First-principles data

HSE06-D3(BJ)//r2SCAN+rVV10 run on α-cristobalite SiO2(101) with 4.9 single silanols per nm², etch step (*CH2)(*O)2SiF + HF(g) + HF(g) → (*CH2)(*O)SiF2 + *OH + HF(g) (HF breaking the Si-O back bond, with a second HF as the proton's relay; CH2 in place of one of the site's O neighbours), 1.63 nm² cell finished: position of the slab's lowest empty electronic level after the step and loss of any gaseous product (vacuum level set to zero) = -1.38 eV
r2SCAN ΔSCF run on am-In2O3, In atom (with a share of the trapped electrons; neighbours O at 2.17, 2.25, 2.26 and 2.33 Å; nearest metal In at 3.12 Å; 1.92 Å from the defect) at an O vacancy (charge 0; the missing O was bonded to 3 In; nearest metals In at 1.9 Å, In at 2.4 Å, In at 3.1 Å, In at 3.7 Å and In at 3.8 Å) (remark: not checked against measurements; a learned potential made the glass; the structure isn't a minimum in HSE06; it may ionize in a larger cell; includes a lasting rearrangement of the glass) finished: In 3d BE shift vs. mean In BE of the defect-free film = -0.43 eV
r2SCAN+rVV10 run on non-polar orthorhombic (Pbcn) Hf0.5Zr0.5O2 with Sc on 6.25% of the cation sites, compensating vacancies on 1.56% of the O sites and uncompensated vacancies on 1.56% of the O sites, no applied stress, one SQS realization with cell contents Hf15Zr15Sc2O62 (remark: an electronic state is unsure) finished: cell volume normalised by the number of cation sites = 36.41 Å^3
harmonic transition-state theory on r2SCAN+rVV10//rev-vdW-DF2 run on dissociation of adsorbed N2 into 2 N adatoms on Rh(111) with NH preadsorbed at 4.0 nm⁻², slab area 1.01 × 10⁻¹⁴ cm² per cell (remark: the same calculation in rev-vdW-DF2 missed its lab check on clean surfaces' barriers; the slab's lower magnetic state isn't used) finished: decadic logarithm of the forward rate coefficient in s⁻¹ at 200 °C = -13.2, decadic logarithm of the forward rate coefficient in s⁻¹ at 300 °C = -8.8, decadic logarithm of the forward rate coefficient in s⁻¹ at 400 °C = -5.7, log10 of the reverse rate constant in s⁻¹ at 300 °C, per site at unit coverages = -10.2, log10 of the reactive uptake coefficient at 300 °C, excluding site blocking by the layer = -18.5
RPBE//rev-vdW-DF2 run on conversion of Ta(NH2)Br* to Ta(HBr)(NH)* on N-terminated ε-TaN(10-11) (remark: only an estimate, as no saddle converged) finished: E_a from the adsorbed reactant = 2.69 eV
DFT-HSE06 run on •Si≡(Ge,O,Si) dangling bond near the interface of the HfO2/SiO2/Si0.5Ge0.5(001) stack with the Si0.5Ge0.5 strained to Si, 0.4 Å into the Si0.5Ge0.5 from interface 4, the lower (001) face of Si0.5Ge0.5 against SiO2, Fermi level at the VBM of Si0.5Ge0.5, against H2 molecules (remark: one site in one model; not checked against measurements) finished: defect formation energy at charge +1, measured from the H-passivated configuration of the site = 1.54 eV, defect formation energy at charge 0, measured from the H-passivated configuration of the site = 1.37 eV, defect formation energy at charge -1, measured from the H-passivated configuration of the site = 1.88 eV
DFT-PBEsol run on rutile-type TiO2 with 1 Sn substituted for Ti per 8 formula units, film orientation (110), coherent with SnO2 substrate, space group Cm (No. 8), ideal rutile basis with a ≤ b, single domain, temperature 0 K, constant strain (remark: the same calculation in r2SCAN+rVV10 missed its lab check; the cell is polar, so this may be a frozen ferroelectric's response; undoped rutile TiO2 comes out much too soft) finished: cross-plane relative permittivity ε_r from the D–E chord between ±1 MV/cm = 84.4, induced out-of-plane polarisation at a field of 1 MV/cm = 7.39 μC cm⁻², out-of-plane W_st at 1 MV/cm = 3.15 J/cm³
RPBE at r2SCAN's lattice run on ZnO, C_O, charge 0, Cs symmetry, local vibrational mode: the only one (remark: its lab check passed, but had no case like this; may lie within the host's longitudinal optical band) finished: harmonic wavenumber for a supercell of 72 lattice sites with single-k-point sampling = 614 1/cm
binary-encounter-Bethe (BEB) theory on Hartree-Fock orbitals with an ωB97M-V threshold run on gaseous Zn(CH2Ph)Cl, name: (benzyl)chlorozinc (remark: not checked against measurements) finished: total electron-impact ionization cross section Q_ion(10 eV) = 0.439 Å², total electron-impact ionization cross section Q_ion(12 eV) = 1.22 Å², total electron-impact ionization cross section Q_ion(15 eV) = 3.40 Å², total electron-impact ionization cross section Q_ion(20 eV) = 7.72 Å², total electron-impact ionization cross section Q_ion(30 eV) = 13.9 Å², total electron-impact ionization cross section Q_ion(50 eV) = 19.2 Å²
rev-vdW-DF2 on r2SCAN+rVV10 geometries run on amorphous silicon nitride with excess silicon and 13 at.% incorporated H (SiN:H, simulated as Si52N56H16), reaction Si-N + H2 → Si-H + H-N of one molecule with one Si-N bond, at one 1.79 Å bond picked as typical, with the attacked Si bonded to 1 H, 2 N and 1 Si, and the leaving N to 3 Si at angles of 108° and 115° to the bond (remark: barely checked against measurements; the glass is a bond-switching model; other bonds change too; probably about 0.2 eV too low, to judge by coupled cluster on molecules) finished: reaction barrier measured from the free molecule and the empty glass = 2.47 eV, activation energy E_a from the lowest-energy pre-reaction state at the bond = 1.85 eV
DD-r2SCAN run on monoclinic HfO2 in P2_1/c, No. 14, C_O-Si_Hf, charge-state-specific ground-state geometry (remark: not checked against measurements) finished: ΔV_rel (q = -2, E_F = E_V) = 8.3 Å^3, charge-state -2 relaxation volume, Fermi level pinned to the conduction band edge = 5.8 Å^3, ∂E^f/∂ε_biax, (001) plane, tensile ε > 0, q = -2, E_F = VBM = -51 meV/%, linear coefficient of E_f(ε) for uniaxial stress in the [100] direction, ε > 0 in tension, charge state -2, ε_F at the VBM = -200 meV/%
r2SCAN + T-matrix and Boltzmann transport run on 4H-SiC in P6_3mc, No. 186, Na_i, 4H, q = +1, n_def = 1×10²⁰ cm⁻³, without phonon-carrier scattering, isotropic average (remark: this method missed its lab check on dopants that give free carriers; the defect's scattering is probably a little low) finished: LTC at 300 K with the defect modelled as massless and altering only the interatomic force constants = 323 W/(m K)